## rhombohedral FeO3Y [#161]
r2SCAN+U results
shear modulus: 73 GPa
E: 188 GPa

## trigonal Be3FeMo2Ta6 [#164]
r2SCAN results
shear modulus: 58 GPa
E: 159 GPa

## monoclinic ordered Na1.5Li1.5As [#11]
r2SCAN results
shear modulus: 22 GPa
E: 54 GPa

## NaCl-type CTh
r2SCAN results
shear modulus: 78 GPa
E: 196 GPa

## tetragonal ordered CuGa0.5Al1.5 [#115]
r2SCAN results
shear modulus: 55 GPa
E: 140 GPa

## cubic Cu7Pt [#225]
r2SCAN results
shear modulus: 67 GPa
E: 178 GPa

## monoclinic I8Sb2Sc8SeTe [#10]
r2SCAN results
shear modulus: 11 GPa
E: 27 GPa

## cubic HfIr4Sn4Ta3 [#215]
r2SCAN results
shear modulus: 62 GPa
E: 169 GPa

## Rb2WO2F4 [P-1]
r2SCAN results
shear modulus: 15 GPa
E: 38 GPa

## hexagonal C3CrSc2 [#194]
PBEsol results
shear modulus: 129 GPa
E: 313 GPa

## hexagonal B2Fe [#191]
r2SCAN results
shear modulus: 124.4 GPa
E: 312 GPa

## cubic CoGaGe [#216]
r2SCAN results
shear modulus: 44 GPa
E: 120 GPa

## monoclinic CaF4LaNaO2 [#8]
PBEsol results
shear modulus: 20 GPa
E: 53 GPa

## tetragonal Br4CdTeZn2 [#119]
r2SCAN results
shear modulus: 7 GPa
E: 18 GPa

## Y3Cu3O8 [P21]
r2SCAN+U results
shear modulus: 57 GPa
E: 149 GPa

## CdZnO2 [I-42d]
r2SCAN+rVV10 results
shear modulus: 24 GPa
E: 67 GPa

## cubic GeMo [#198]
r2SCAN results
shear modulus: 116 GPa
E: 291 GPa

## rhombohedral Ca3N [#167]
r2SCAN results
shear modulus: 25 GPa
E: 60 GPa

## hexagonal Cu6K4O5 [#190]
r2SCAN+U results
shear modulus: 12 GPa
E: 31 GPa

## orthorhombic Cu2LiO3 [#59]
r2SCAN results
shear modulus: 47 GPa
E: 118 GPa

## trigonal Au3NV2 [#164]
PBEsol results
shear modulus: 57 GPa
E: 155 GPa

## orthorhombic B4CrNd [#55]
r2SCAN results
shear modulus: 189 GPa
E: 427 GPa

## monoclinic Bi3K3O18Ti4V2 [#3]
r2SCAN results
shear modulus: 42 GPa
E: 105 GPa

## Ca2ScNbO6 [P21/c]
r2SCAN results
shear modulus: 96 GPa
E: 241 GPa

## cubic Mn2Pa [#227]
r2SCAN results
shear modulus: 79 GPa
E: 181 GPa

## CaMnO3 [R-3]
r2SCAN+U results
shear modulus: 66 GPa
E: 173 GPa

## trigonal CCl2N2Zr4 [#164]
r2SCAN+D4 results
shear modulus: 38 GPa
E: 97 GPa

## HfSn3O8 [Pmmm]
r2SCAN results
shear modulus: 101 GPa
E: 261 GPa

## monoclinic Bi2FeInO6 [#7]
r2SCAN+U results
shear modulus: 51 GPa
E: 130 GPa

## IrAsSe [Pca21], no spin
r2SCAN+rVV10 results
shear modulus: 112 GPa
E: 276 GPa

## monoclinic O4SnZr [#13]
r2SCAN results
shear modulus: 79 GPa
E: 208 GPa

## Hg2AuAlTe4 [I-42m]
r2SCAN+rVV10 results
shear modulus: 16 GPa
E: 43 GPa